- As2Li2Mg (Cm): r2SCAN+rVV10 mass that the first step takes up as O2 8.5 %
- GaKSe2 (I-4m2): r2SCAN+rVV10 mass that the first step takes up as O2 9.0 %
- As2HgS4 (P1): DFT-r2SCAN mass that the first step takes up as O2 10.0 %
- BaS4W (I4_1/a): r2SCAN+rVV10 mass that the first step takes up as O2 2.8 %